RhCu (space group P-6m2); SevenNet-0 (machine-learned potential); C44 52.82 GPa; Poisson's ratio from the Hill-averaged bulk and shear moduli 0.370; longitudinal wave velocity of the polycrystalline aggregate 5.122 km/s; S-wave velocity of the polycrystalline material 2.329 km/s; Debye temperature from elastic wave velocities 329.3 K
Nb₂W₃(0 1 0) slab (space group Fmmm), 9.1 Å thin film; r²SCAN; density of electronic states g(E) within roughly 0.2 eV on either side of the Fermi level 0.725 states/eV per atom
Mg₂BrCl₃ (space group C2/m); PBE+D3(BJ); mean spacing of neighbouring layers 6.044 angstrom
NiAs-type IrSn(10-10) slab (space group P6₃/mmc), 6.9 Å thin film; r²SCAN; vacuum work function 4.5 eV
TiMoGeSi₃(1 0 0) slab (space group C2), 8.3 Å thin film; GGA-PBE; density of electronic states g(E) within roughly 0.2 eV on either side of the Fermi level 0.569 states/eV per atom
TiTaC2 (space group R-3m), (11-20) surface, 6.2 Å film; MACE-MPA-0 (machine-learned potential); surface energy σ 3.1 J m-2
platinum monosulfide(1 0 1) slab (space group P4₂/mmc), 15.1 Å thin film; r²SCAN; average nearest-neighbour interatomic distance 2.290 angstrom; extent of the slab's atomic coordinates along the surface normal 13.49 angstrom; shortest nearest-neighbor distance 2.226 angstrom
Ti₂NbN₃ (space group C2/m); SevenNet-0 (machine-learned potential); ΔHf -1.5 eV atom⁻¹
SnGe₄Si(1 0 0) slab (space group Imm2), H-passivated thin film, t = 4.1 Å; GGA-PBE (remark: doubtful: it includes the strain energy of another functional's geometry); surface energy referenced to the bulk and molecular H₂ 0.314 J m-2
Pt3Sn (space group Cmmm), As substituting for Sn, under -1.5% of biaxial strain in the (110) plane, 1 in 8; GGA-PBEsol; length of lattice vector a 5.581 angstrom; unit-cell edge length b 5.762 angstrom; unit-cell parameter c 3.946 angstrom; average distance from the dopant site to its 12 nearest neighbors 2.805 angstrom; relative variation of the volume per atom -0.171 %
GaAlSb₂ (space group R3m); SevenNet-0 (machine-learned potential); volume per atom 30 Å³ per atom
Sr₂Ca₂SnGe (space group Pmn2₁); revTPSS; orientationally averaged effective hole mass (harmonic average) 0.361 mₑ
Ta₃Al₅ (space group Pmmm); GGA-PBEsol; density of electronic states g(E) within roughly 0.4 eV on either side of the Fermi level 0.497 states/eV per atom
Ta₂VMoO₆ (space group R3); GGA-PBEsol; largest local spin magnetic moment μ_spin 1.380 μB
HfTa2C3 (space group I4/mmm), (001) surface, 6.7 Å film; PET-OMat-S (machine-learned potential); surface energy σ 1.5 J m-2
gallia, (0001) thin film, roughly 9 Å in thickness, outermost Ga sites occupied by In; GGA-PBE; average nearest-neighbour interatomic distance 1.934 angstrom; thickness between the outermost atoms 7.479 angstrom; distance from a substituent to the closest unsubstituted atom of the slab 1.991 angstrom
GeSi₂(0 0 1) slab (space group C2/m), H-passivated thin film, t = 3.8 Å; HSE06@PBE; ionization energy 5.4 eV
AgAlSSe (space group Cc); GGA-PBEsol; volume per atom 22 Å³ per atom
lithium bismuthate (space group R-3); r²SCAN+rVV10; volume per atom 12 Å³ per atom
ScTaMo₄ (space group F-43m), neutral vacancy on the Mo sublattice, supercell size: 24 atoms, reference: pure elements; MACE-MPA-0 (machine-learned potential); formation energy E_f 2.3 eV
AlCu(0 1 0) slab (space group P2₁/m), 5.4 Å thin film; GGA-PBEsol; average nearest-neighbour interatomic distance 2.422 angstrom; extent of the slab's atomic coordinates along the surface normal 4.266 angstrom; shortest nearest-neighbor distance 2.378 angstrom
HgZnTe₂(11-20) slab (space group R3m), 4.4 Å thin film; r²SCAN; ionization energy 5.4 eV
α-lead monoxide (space group P4/nmm), ultrathin sheet, 5 monolayers; rev-vdW-DF2; average nearest-neighbour interatomic distance 2.339 angstrom; thickness between the outermost atoms 23.07 angstrom; mean spacing of neighbouring layers 5.166 angstrom
L12 Pt₃Mn(1 1 1) slab, 9.1 Å thin film; GGA-PBE; calculated bandgap 0.0 eV
nickel monoaluminide, (110) thin film, roughly 12 Å in thickness, outermost Al sites occupied by Cu; WC; density of electronic states g(E) within roughly 0.2 eV on either side of the Fermi level 0.546 states/eV per atom
half-Heusler TiCoAs; GW (G0W0 from PBE); calculated bandgap 1.6 eV
PtPdSi₂(1 0 0) slab (space group Pmn2₁), 7.1 Å thin film; GGA-PBEsol; average nearest-neighbour interatomic distance 2.376 angstrom; extent of the slab's atomic coordinates along the surface normal 5.247 angstrom; shortest nearest-neighbor distance 2.342 angstrom
Fe2B (space group I4/mcm); r²SCAN; magnetization M 1.5 Bohr magnetons per atom [experiment: saturation moment per atom = 1.27 μB (extrapolated to 0 K)]
Sn₂SiGe (space group P-4m2); GFN1-xTB (tight binding); ΔE_mix vs. P-4m2 SiGe₃ and P-4m2 Sn₃Si -105.7 meV/atom
CaMgRh₄O₈ (space group F-43m); r²SCAN (remark: doubtful: it includes the strain energy of another functional's geometry); ΔHf -1.5 eV atom⁻¹
rocksalt titanium mononitride, substitutional Cl on the N site, site fraction 1/16; PW91 (remark: doubtful: it includes the strain energy of another functional's geometry); substitution energy 3.9 eV
NbMoB₄ (space group Immm); optB88-vdW; ΔHf -0.5 eV atom⁻¹